DFT results

WC gives SbAlF₆ [R3̄] a ΔEf of -2.87 eV/atom. AM05 predicts that K₃NaBr₄ [Cmmm] (remark: doubtful: it includes the strain energy of another functional's geometry) has a ΔEf of -1.71 eV/atom. PET-OMat-S (machine-learned potential) gives Ni₂Rh₃ [C2/m] a ΔEf of 0.03 eV/atom. r2SCAN predicts that Na2Ag3Br5 [C2/m] has a ΔEf of -1.08 eV/atom. r2SCAN gives Sr2Hf2ZrO8 [C2/m] a ΔEf of -3.60 eV/atom. AM05 gives K₂SeS [P6₃mc] a ΔEf of -0.89 eV/atom. r2SCAN gives GaTlFr₂Cl₆ [Fm3̄m] a ΔEf of -1.71 eV/atom. TPSS predicts that AuRb₂Br [R3̄m] has a ΔEf of -0.97 eV/atom. PBEsol predicts that HfK₂F₄Cl₂ [C2/m] has a ΔEf of -2.95 eV/atom. r2SCAN predicts that Zn2InPN4 [Pmn21] has a ΔEf of -0.46 eV/atom. mBEEF predicts that Cu₂Ru₃Mo [P4/mmm] has a ΔEf of 0.31 eV/atom. OFR2 predicts that GaBa₂ [I4/mcm] (remark: doubtful: it includes the strain energy of another functional's geometry) has a ΔEf of -0.24 eV/atom. AM05 gives Mg6InSn [P-6m2] a ΔEf of -0.11 eV/atom. PBEsol predicts that GaTi₂S [R3m] has a ΔEf of -0.94 eV/atom. optB86b-vdW predicts that Au₂CaSi [R3̄m] has a ΔEf of -0.45 eV/atom. rVV10 predicts that Sn₃GeS₂Se₆ [P3m1] has a ΔEf of -0.28 eV/atom.